Simulation summary

- CsLaP4O12 [P21], (100) surface, ending in O over half a plane of O and PO, from the bulk band edges: DFT-HSE06 ionization potential 9.29 eV
- BaSrZn$_2$O$_2$Se$_2$ [#156], fluorine atom occupying a selenium lattice site, site 1a at 0 0 0.7, in the growth that favours it most: r2SCAN with HSE06 band edges (remark: further charges may be stable) formation energy with Fermi level in mid gap 1.36 eV
- Mg2GaPN4 [Pmn21], (110) surface, ending in Ga over N: DFT-r2SCAN surface energy 1.48 J/m²
- Ba$_5$Ga$_2$Al$_3$Sn [#187], (10-11) face, terminated by half a layer of Ba over Al: DFT-r2SCAN work function 2.18 eV
- Ruddlesden–Popper Ba$_3$Hf$_2$S$_7$ [#139], (101) face, terminated by half a layer of S over HfS, S and Ba: r2SCAN+rVV10 surface energy 0.75 J/m²
- cubic Y$_2$O$_3$, silicon atom occupying an yttrium lattice site: PBE0 metastable transition level above valence band (+1/0) 5.34 eV, metastable transition level above valence band (0/-1) 4.76 eV
- Zr4CuO2 [Cmcm], (001) surface, ending in half a plane of Zr over O: DFT-r2SCAN surface energy 1.63 J/m²
- tungstenite (WS$_2$) [#194], vacant tungsten site adjacent to an oxygen atom occupying a sulfur lattice site: DFT-r2SCAN transition level above valence band (0/-1) 0.01 eV, transition level above valence band (-1/-2) 0.59 eV